First-principles data

With r2SCAN+rVV10 on rev-vdW-DF2 geometries, we obtain for an ordered monolayer of the thiol C7H8S (R-SH → RS* + ½ H2, R = benzyl) on Cu(111) (clean surface) (3.64 molecules/nm², 1 per cell) (remark: not checked against measurements; without the metal adatoms that real thiolates bind) an energy change per molecule on reaction of the gas with the uncoated surface (negative if energy is released) of -1.82 eV.